Computed values

rutile HfO2 in P42/mnm, (001) in-plane biaxial strain of +0.8% | rSCAN | hole mass (harmonic mean over directions): 1.985 m_e
Cd2HgCl6 in Immm | PBEsol (remark: doubtful) | hole mass (harmonic mean over directions): 1.173 m_e
Hf2GeO6 in P-3m1, constrained to the Hf2ZrO6 lattice | PBEsol | hole mass (harmonic mean over directions): 0.946 m_e
LiScCo4Se8 in F-43m | r2SCAN | hole mass (harmonic mean over directions): 2.173 m_e | shear modulus (Hill average): 29.50 GPa | Young's modulus (Hill average): 78.60 GPa | elastic constant C11: 105.8 GPa | elastic constant C12: 64.29 GPa
Al3P2As in P3m1 | revPBE | hole mass (harmonic mean over directions): 0.318 m_e
ordered Ge0.5Si0.5O2 in P21, (001) in-plane biaxial strain of +2% | PBEsol | hole mass (harmonic mean over directions): 2.480 m_e
GeSi5N8 in Pm | PBE+D3(BJ) | hole mass (harmonic mean over directions): 1.051 m_e
ordered Cd0.8Hg0.2S in Imm2, (001) in-plane biaxial strain of +3% | r²SCAN+rVV10 | hole mass (harmonic mean over directions): 0.283 m_e | energy relative to the unstrained cell: 5.367 meV/atom | mean in-plane stress, positive in tension: 1.109 GPa
TlGeI3 in R3m | PBEsol | hole mass (harmonic mean over directions): 0.075 m_e
Pb2ZrSnO6 in P4mm, -1.5% biaxial strain in the (100) plane | PBEsol | hole mass (harmonic mean over directions): 0.900 m_e | energy relative to the unstrained cell: 6.280 meV/atom | mean in-plane stress, positive in tension: -4.641 GPa
InSbSe3 in R3m, +1.5% biaxial strain in the (0001) plane, other dimensions held | rVV10 | hole mass (harmonic mean over directions): 0.407 m_e | energy relative to the unstrained cell: 4.157 meV/atom | mean in-plane stress, positive in tension: 1.572 GPa
CaSnCl4 in P4/nmm, at 2 gigapascals | GLLB-SC | hole mass (harmonic mean over directions): 1.730 m_e
Sr2HfZrO6 in Pmm2, at 3 GPa | PBEsol (remark: doubtful) | hole mass (harmonic mean over directions): 1.322 m_e
Mg2CdZn3Se6 in P3m1 | PBEsol | hole mass (harmonic mean over directions): 0.384 m_e
InGaAl2O6 in R3, -1.5% strain applied along the [11-20] axis | optB88-vdW (remark: doubtful) | hole mass (harmonic mean over directions): 1.633 m_e
ZrSiO4 in Pmn21 | SCAN | hole mass (harmonic mean over directions): 1.838 m_e